Simulation summary

180° wall between polar domains on the (10-10) plane of wurtzite BN, the zigzag inversion boundary IDB*, at -4% biaxial strain across the polar axis
functional: HSE06 on r2SCAN+rVV10 geometries
remark: not checked against measurements; small changes of the gap are unreliable
theoretical band-gap energy (of a single domain, on the supercell's k-mesh): 6.31 eV
theoretical band-gap energy (with the walls, on the supercell's k-mesh): 6.28 eV
valence-band edge shift with respect to the single domain: -0.01 eV
conduction band edge relative to a single domain's: -0.04 eV

SiMe3Cl adsorbed on bare α-Al2O3(0001), coverage 0.73 per nm², intact
functional: rev-vdW-DF2//r2SCAN+rVV10
remark: not checked against measurements; at best metastable, as a reacted form is lower in r2SCAN+rVV10
E_ads (negative for stable adsorption): -1.01 eV

wurtzite gallium(III) nitride, vacancy–hydrogen complex (V_N–H_i), charge 0, Cs symmetry, local vibrational mode: the 2nd highest of 3, a bend or wag of H across its bonds to Ga and Ga
functional: r²SCAN
fraction of the mode's kinetic energy localized on the defect's H atom: 0.79
fractional contribution of a nearby nitrogen atom to the kinetic energy of the mode (greater of 2 such contributions): 0.07
mode kinetic energy fraction on the smaller contributor of 2 nearby N atoms: 0.07
vibration angle of the defect's H atom with respect to the c-axis: 81 °

amorphous In-Zn oxide (In:Zn = 1:2), O atom (bonded to 1 In and 3 Zn; 2.88 Å from the defect) at interstitial H (charge -1; as H on metal; nearest metals Zn at 1.6 Å, In at 2.3 Å, In at 2.5 Å, Zn at 2.8 Å and In at 3.1 Å)
functional: LAK on r2SCAN geometries
remark: such values missed their lab check; a learned potential made the glass; the structure isn't a minimum in HSE06; usually not the lowest form at this charge; includes a lasting rearrangement of the glass
NQCC C_Q for ¹⁷O: 2.30 MHz

IGZO (InGaZnO4) (P2/m, monoclinic), aluminum–vacancy complex (Al_Zn–V_O), with its cations ordered, on the O site with 2 Ga + 2 Zn neighbours at a mean 2.03 Å, net spin 1 μB at charge +2 and 0 μB at charge +1, in a metastable form at charge +2
functional: HSE06 + one-dimensional multiphonon theory
remark: one charge is never the lowest (negative U); the pair isn't bound at some charges; depends on where the coupling is taken; such values missed their lab check badly, and real capture can be far faster
direct NMP hole capture cross section, 300 K, charge state +1: 1.3e-18 cm²
direct NMP hole capture cross section, 150 K, charge state +1: 1.1e-19 cm²
direct NMP hole capture cross section, 450 K, charge state +1: 3.7e-18 cm²
Cp (300 K, direct multiphonon capture, defect charge q = +1 before capture): 1e-11 cm³/s
activation energy of the hole capture cross section near 300 K for charge state +1: 0.08 eV

LaIrIn5 (P4/mmm), r2SCAN structure
functional: PBEsol
areal ballistic conductance for transport normal to the (001) plane: 0.345 ×10¹⁵ S/m²
areal ballistic conductance for transport normal to the (100) plane: 0.439 ×10¹⁵ S/m²
areal ballistic conductance for transport normal to the (110) plane: 0.473 ×10¹⁵ S/m²
areal ballistic conductance for transport normal to the (101) plane: 0.425 ×10¹⁵ S/m²
areal ballistic conductance for transport normal to the (111) plane: 0.456 ×10¹⁵ S/m²

Re at the Σ5 (210)[001] symmetric tilt grain boundary in bcc Mo, substituting for Mo 0.3 Å from the boundary plane, one solute atom per 0.89 nm²
functional: r²SCAN
remark: this method missed its lab check
E_seg relative to a substitutional site in bulk Mo (negative if bound): -0.29 eV

amorphous MoO3, OH coverage 4.1 nm⁻² (native MoOx model), reaction MoCl5 → MoCl4* + Cl* at a full inhibitor layer of aniline (bound by aniline + OH* → C6H6N* + H2O; 2.7 per nm²), 1.46 nm² cell, gas at 10 Pa
functional: transition-state theory on HSE06-D3(BJ)//r2SCAN+rVV10
remark: not checked against measurements; a structure isn't fully relaxed; from a constrained structure, not a true saddle; one patch of a glass that a learned potential made; with estimated vibrations
lg(k/s⁻¹) for the reaction starting from the adsorbed state, 400 °C: 11.1